{"formula": "a-SiO2 (4.1 OH/nm²)", "case": "HfCl4 adsorbed on a full inhibitor layer of butanoic acid (bound by nPrCOOH + OH* → C4H7O2* + H2O; 3.4 per nm²), less one molecule per cell,, 1.45 nm² cell", "xc": "r2SCAN+rVV10", "remark": "not checked against measurements; one patch of a glass that a learned potential made; the slab has a lower form", "molecular adsorption energy (negative if bound) [eV]": -1.84}
{"formula": "amorphous InGaZnO4", "case": "Ga atom (neighbours O at 1.84, 1.85 and 1.87 Å; H at 1.57 Å; nearest metal Zn at 2.96 Å; 1.57 Å from the defect) at an O vacancy holding one H (charge +1; as H on metal; the missing O was bonded to 1 In, 1 Ga and 2 Zn; nearest metals Ga at 1.9 Å, In at 2.3 Å, Zn at 2.6 Å, Zn at 3.1 Å and In at 3.6 Å)", "xc": "HSE06 on r2SCAN geometries", "remark": "such values missed their lab check; a learned potential made the glass; includes a lasting rearrangement of the glass", "quadrupole coupling C_Q of ⁷¹Ga [MHz]": -20.0, "field-gradient asymmetry η": 0.60}